First-principles data

SrAuP (space group P-6m2, #187), Ba incorporated on the Sr sublattice (Ba_Sr) (site 1 of 2), sublattice concentration 1/12 by r2SCAN+SOC -> density of states within about 0.4 eV of the Fermi level 0.160 states/eV per atom
Y2ZrRh3(10-10) (space group P-3m1, #164), slab thickness = 8.2 Å by r2SCAN+SOC -> work function 2.93 eV
Fe3Sn (space group Fm-3m) by MS-PBEl (remark: doubtful: it includes the strain energy of another functional's geometry) -> formation energy 0.04 eV/atom
Ti4GaSn (space group P-6m2, #187) by HSE06 hybrid DFT (remark: doubtful: it includes the strain energy of another functional's geometry) -> formation energy -0.40 eV/atom
Zr6TiC7 (space group C2/m), Sc substituting for Zr (site 1 of 3), 1 in 18 by DFT (PBEsol) -> density of states within about 0.4 eV of the Fermi level 0.177 states/eV per atom
RbK2P(110) (space group Fm-3m, #225), slab thickness = 8.4 Å by r2SCAN+SOC -> ionization potential 2.55 eV
Ta2NbCN2 (space group Cm, #8), neutral C vacancy (V_C) (next to 6 Ta), vs. pure elements, 36 atoms/cell by HSE06 hybrid DFT (remark: doubtful: it includes the strain energy of another functional's geometry) -> formation energy 1.83 eV
AuIn8(100) (space group I4/mmm, #139), slab thickness = 19.6 Å by r2SCAN meta-GGA -> work function 3.92 eV
ordered RbLiZnTe0.5S1.5 (space group C2, #5) by r2SCAN meta-GGA -> formation energy -1.24 eV/atom
Ti2CoCu3Al2 (space group Pm, #6), Hg incorporated on the Al sublattice (Hg_Al) (5-fold site), sublattice concentration 1/8 by r2SCAN+rVV10+SOC (remark: doubtful: it includes the strain energy of another functional's geometry) -> substitution energy 1.07 eV
ordered In0.5Al0.5P0.5As0.5 (space group I2_12_12_1, #24), Ge incorporated on the Al sublattice (Ge_Al), sublattice concentration 1/8 by HSE06 hybrid DFT (remark: doubtful: it includes the strain energy of another functional's geometry) -> substitution energy 2.27 eV
MgGeNb2O8 (space group Cm, #8), Mo incorporated on the Nb sublattice (Mo_Nb) (site 2 of 2), sublattice concentration 1/8 by HSE06 hybrid DFT (remark: doubtful) -> calculated widest gap near the Fermi level 2.645 eV
ordered InP0.25As0.25Sb0.5 (space group P-4m2, #115), Sn incorporated on the Sb sublattice (Sn_Sb), sublattice concentration 1/8 by MACE-MPA-0 (machine-learned potential) -> substitution energy 0.41 eV
FeCr2Se4(110) (space group C2/m, #12), slab thickness = 10.2 Å by DFT (PBEsol) -> work function 4.80 eV
BaSrMgIn (space group F-43m, #216) by DFT (PBEsol) -> bulk modulus 24 GPa
NiTeS2 (space group R-3m) by MACE-MPA-0 (machine-learned potential) (remark: without LO-TO splitting) -> highest zone-center phonon 284 cm-1
Cr4Fe5 (space group I4/mmm, #139) by r2SCAN meta-GGA -> density of states within about 0.2 eV of the Fermi level 0.621 states/eV per atom, spin polarisation near the Fermi level 25.44 %, largest spin moment on one atom 2.587 μB
Hf5BN4 (space group I4/m, #87) by DFT (PBEsol) -> calculated band gap 0.00 eV
titanium(II) chloride (TiCl2) (space group C2/m, #12), sheet, 2-layer by rev-vdW-DF2 -> cleavage energy 0.25 J/m2
CrClBr2 (space group C2/m, #12), sheet, 1L nanosheet by HSE06 hybrid DFT -> magnetic moment 0.75 μB/atom
body-centered cubic wolfram by BLYP -> density of states within about 0.4 eV of the Fermi level 0.535 states/eV per atom
Ir3Zn7 (space group P-1, #2), Al incorporated on the Zn sublattice (Al_Zn) (site 4 of 4), sublattice concentration 1/21 by DFT (PBEsol) -> substitution energy -0.49 eV
Nb3VO8 (space group Pm, #6) by DFT (PBEsol) (remark: doubtful: the cell and its end members may not have kept one structure) -> energy of mixing from VO2 and NbO2 in the Pnma structure -25.21 meV/atom
ordered InTe0.25S0.75 (space group Pm, #6), Se incorporated on the Te sublattice (Se_Te), sublattice concentration 1/4 by PET-OMAD-S (machine-learned potential) -> substitution energy -0.56 eV